DFT results

## α-cristobalite SiO2(101) surface with 4.9 F atoms per nm², one impact of a neutral 25 eV Ar atom, incident along the normal, aimed at a point 0.1 Å from the highest Si atom, on a line that passes 0.72 Å from F 1.3 Å above the top and 0.10 Å from Si 0.1 Å below the top, slab at 0 K, depths below the host's highest atom, negative above it
r²SCAN molecular dynamics results
remark: one trajectory, not a mean
E_kin of the slab at 68.2 fs: 9.89 eV
E_kin of the slab at 111.5 fs: 9.02 eV
E_kin of the slab at 155.4 fs: 6.95 eV
E_kin of the slab at 176.4 fs: 8.09 eV
E_kin of the slab at 219.1 fs: 7.23 eV
E_kin of the slab at 261.5 fs: 6.21 eV

## Si(100)-(2×1), with one Cl on each dimer atom, one impact of a neutral 25 eV He atom, incident along the normal, aimed at a point 0.1 Å from the highest Si atom, on a line that passes 0.75 Å from Cl 1.9 Å above the top and 0.10 Å from Si at the top, slab at 0 K, depths below the host's highest atom, negative above it
r²SCAN molecular dynamics results
remark: one trajectory, not a mean
E_kin of the slab at 13.4 fs: 2.95 eV
E_kin of the slab at 15.9 fs: 3.51 eV
E_kin of the slab at 26.3 fs: 5.22 eV
E_kin of the slab at 29.4 fs: 7.10 eV
E_kin of the slab at 38.7 fs: 9.10 eV
E_kin of the slab at 49.1 fs: 8.11 eV